Calculated properties

* CH$_2$CH(CH)O* dissociation to CH$_2$CH(C)O* + H* at the (211) surface of rhodium: RPBE//rev-vdW-DF2 (remark: not checked against measurements) Δ$_r$E for separately adsorbed species -0.62 eV
* amorphous SiO$_2$ film surface with an areal OH density of 4.1/nm², reaction [C8H10O2Si]H* + RuO4 → [C8H10O2Si]ORuO2(OH)* at a full inhibitor layer of trimethoxy(phenyl)silane (bound by SiPh(OMe)3 + H* → SiC8H11O2* + CH4O; 2.1 per nm²), less one molecule per cell,, in-plane cell area 1.45 nm²: rev-vdW-DF2//r2SCAN+rVV10 (remark: not checked against measurements; one patch of a glass that a learned potential made; the reference layer relaxed to a lower form; the slab has a lower form) final-state energy with products adsorbed, relative to reactants at infinite separation -1.29 eV
* the reaction CHCHCCHCH* → CHCHCCHC* + H* on Si-terminated C49-TiSi2(021) (axes a < c < b): RPBE//rev-vdW-DF2 (remark: not checked against measurements) Δ$_r$E for separately adsorbed species 0.38 eV
* Si(100)-(2×1), with one F on each dimer atom, etch step (*Si)GeF3 + *Si-F → *Si + *Si + GeF4(g) (GeF4 leaving, with a neighbour's F; once the site has reacted with 2 F2; Ge in place of the reacting Si atom), 1.18 nm² cell: HSE06-D3(BJ)//r2SCAN+rVV10 (remark: not checked against measurements) energy of reaction to the adsorbed products, desorption energy not included 1.87 eV
* elementary step Si$_2$H$_6$* + F* → SiH$_3$SiH$_2$* + HF* on Mo(111): rev-vdW-DF2 (remark: not checked against measurements) Δ$_r$E for separately adsorbed species -0.06 eV
* surface reaction SiHI$_3$* → SiI$_3$* + H* on the Ni-terminated δ-Ni$_2$Si(100) surface (axes b < a < c): optB88-vdW//rev-vdW-DF2 (remark: not checked against measurements) Δ$_r$E for separately adsorbed species -0.60 eV
* Pt (111), bare, reaction Mo(NMe2)4 → Mo(NMe2)3* + NMe2* (Mo(NMe2)4 = tetrakis(dimethylamido)molybdenum), in-plane cell area 1.07 nm²: rev-vdW-DF2//r2SCAN+rVV10 (remark: not checked against measurements; its electronic state is in doubt; other bonds change too) energy change from isolated reactants to adsorbed products, surface annealed -3.35 eV
* SiBCN (amorphous, 8 at% H, model formula Si$_{28}$B$_{24}$N$_{54}$C$_8$H$_{10}$), reaction Si-N + H2O → Si-OH + H-N of one molecule with one Si-N bond, attack on Si bonded to 3 N and 1 C, at one 1.86 Å bond chosen for a low-energy TS, the leaving N linking 3 Si with angles of 107° and 119° to that bond: r2SCAN on r2SCAN+rVV10 geometries (remark: the same calculation in r2SCAN+rVV10 missed its lab check on reaction energies; the glass is a bond-switching model; this glass's gap and easiest reactions may be those of defects) reaction energy relative to the gas-phase molecule and the pristine glass (negative = exothermic) -1.66 eV
* hydroxylated m-HfO$_2$(-111) (2.3 terminal OH nm⁻², 2.3 bridging OH nm⁻²), reaction O-H* + (O)2Hf(NMe2)2* → (O)3Hf(NMe2)* + HNMe2 (later ligand exchange; following O-H* + Hf(NMe2)4 → O-Hf(NMe2)3* + HNMe2 and then O-H* + O-Hf(NMe2)3* → (O)2Hf(NMe2)2* + HNMe2; the grafted Hf is bonded to four O of the surface), in-plane supercell area 1.31 nm²: HSE06-D3(BJ)//r2SCAN+rVV10 (remark: not checked against measurements; may be largely strain; the initial surface has a lower form) energy of reaction to the separated products 1.92 eV, E$_{rxn}$, adsorbed final state, no desorption 0.16 eV
* amorphous TiO$_2$ film surface with an areal OH density of 4.1/nm², reaction O-H* + Ru(PhEt)(Et-chd) → O-Ru(Et-chd)(PhEt·H)* (Ru(PhEt)(Et-chd) = (1-ethyl-1,4-cyclohexadiene)(ethylbenzene)ruthenium), in-plane cell area 1.46 nm²: rev-vdW-DF2//r2SCAN+rVV10 (remark: not checked against measurements; one patch of a glass that a learned potential made) final-state energy with products adsorbed, relative to reactants at infinite separation -1.01 eV
* (110) surface of tungsten carrying 3.5 F per nm² on the terrace, etch step *WO2 + *F → WO2F(g) (the W is an adatom, and takes F from the terrace), 1.13 nm² slab cell: rev-vdW-DF2//r2SCAN+rVV10 (remark: not checked against measurements; the open-shell product is less sure) net reaction energy after product desorption 4.99 eV, ΔE$_{des}$ of the gaseous product 5.20 eV
* CHOH* fragmentation step giving CH* + OH* on an Ir(111) slab: r2SCAN+rVV10//rev-vdW-DF2 (remark: not checked against measurements) Δ$_r$E for separately adsorbed species -0.46 eV
* (0001) surface of ruthenium carrying 4.0 F per nm² on the terrace, etch step *RuO2 + *F → RuO2F(g) (the Ru is an adatom, and takes F from the terrace), 1.01 nm² slab cell: RPBE//r2SCAN+rVV10 (remark: not checked against measurements) reaction energy to the adsorbed product in its most stable configuration found -0.36 eV
* otherwise H-terminated Ge(001)-2×1 with −1.5% in-plane strain, reaction Cl* + H* → HCl(g) (recombinative desorption; both atoms leave one Ge atom) with both atoms from the first of two neighbouring top atoms that aren't dimerised (GeH-Cl and GeH-H), in-plane supercell area 2.48 nm²: ωB97M-V//r2SCAN+rVV10 (remark: not checked against measurements) energy of reaction to the separated products 1.59 eV, E$_{rxn}$, adsorbed final state, no desorption 1.44 eV, energy of desorption of the gaseous product 0.15 eV
* AlHCl$_2$_ads → AlHCl_ads + Cl_ads on aluminum-terminated RuAl(100): optB88-vdW//rev-vdW-DF2 (remark: this method puts whole depositions too far uphill) Δ$_r$E for separately adsorbed species 0.34 eV
* amorphous SiN:H containing 20 at.% hydrogen (modeled as Si$_{44}$N$_{62}$H$_{26}$), reaction Si-N + H2O → Si-OH + H-N of one molecule with one Si-N bond, minimum encountered when sampling such bonds: r2SCAN+rVV10 (remark: this method missed its lab check on reaction energies; the glass is a bond-switching model; includes a lasting rearrangement of the glass) reaction energy relative to the gas-phase molecule and the pristine glass (negative = exothermic) -1.56 eV